DFT results

Hf3C2N (P-3m1), dilute Cu impurity; r2SCAN; Cu solution energy E_sol: 1.96 eV; enthalpy of solution of Cu at saturation: 2.20 eV; misfit volume of Cu: 9.9 Å^3; heat of solution at saturation minus that from the element: 0.23 eV
Nb3AlC2 (niobium aluminum carbide) (P63/mmc), dilute Cu impurity; r2SCAN; Cu solution energy E_sol: 0.86 eV; enthalpy of solution of Cu at saturation: 1.38 eV; misfit volume of Cu: 0.3 Å^3; heat of solution at saturation minus that from the element: 0.52 eV
Ta4CN (C2/m), dilute Cu impurity; r2SCAN; Cu solution energy E_sol: 1.61 eV; enthalpy of solution of Cu at saturation: 1.61 eV; misfit volume of Cu: -1.4 Å^3; heat of solution at saturation minus that from the element: 0.00 eV
ScHfN2 (R-3m), dilute Cu solute; r2SCAN; Cu solution energy E_sol: 1.70 eV; enthalpy of solution of Cu at saturation: 1.70 eV; misfit volume of Cu: 0.0 Å^3; heat of solution at saturation minus that from the element: 0.00 eV
Nb2Pt (P42/mnm), dilute Cu solute; r2SCAN; Cu solution energy E_sol: -0.05 eV; enthalpy of solution of Cu at saturation: -0.05 eV; misfit volume of Cu: -3.2 Å^3; heat of solution at saturation minus that from the element: 0.00 eV
Ir3B2 (iridium boride) (Fdd2), dilute Cu impurity; r2SCAN; Cu solution energy E_sol: 0.41 eV; enthalpy of solution of Cu at saturation: 0.45 eV; misfit volume of Cu: -1.7 Å^3; heat of solution at saturation minus that from the element: 0.04 eV
intermetallic Fe2Ir3 (R-3m), dilute Cu impurity; r2SCAN; Cu solution energy E_sol: 0.01 eV; enthalpy of solution of Cu at saturation: 0.01 eV; misfit volume of Cu: -0.2 Å^3; heat of solution at saturation minus that from the element: 0.00 eV
intermetallic Fe2CoSn (F-43m), dilute Cu impurity; r2SCAN; Cu solution energy E_sol: -0.27 eV; enthalpy of solution of Cu at saturation: -0.27 eV; misfit volume of Cu: 1.9 Å^3; heat of solution at saturation minus that from the element: 0.00 eV